First-principles data

At the HSE06 hybrid DFT level, V2Cr4C3N3 (P3m1) shows a ΔE_f of -0.1 eV atom⁻¹.

At the DFT (PBEsol) level, the Ti-Pt-Cu compound TiPt3Cu2 (Cmmm) shows an elastic-constant Debye temperature T_D of 345.5 K.

According to AM05, Mg3RuPd2InPb2 (Amm2) (remark: doubtful: it includes the strain energy of another functional's geometry) has a ΔE_f of -0.2 eV atom⁻¹.

At the RS-DDH level, C6H8O5 (P2/c) (at 2 GPa) shows a calculated E_gap of 5.2 eV.

At the DFT (PBEsol) level, the Ca-Rh-Pt compound Ca2Rh3Pt (R-3m) (at 2.5 GPa) shows a cell volume per atom of 17 Å^3/atom.

According to DFT (PBEsol), Ti2Mn2Ni2GaAl (P-4m2) (remark: without LO-TO splitting) has an ω_max(Γ) of 370 cm-1.

According to PET-OMat-S (machine-learned potential), Pt6ZnSb (platinum zinc antimonide) (P4/mmm) (-2.4% biaxial strain in the (001) plane) has a cell volume per atom of 16 Å^3/atom.

According to PET-OMat-S (machine-learned potential), Co2Au2In3Sn (Pmm2) has a cell volume per atom of 19 Å^3/atom.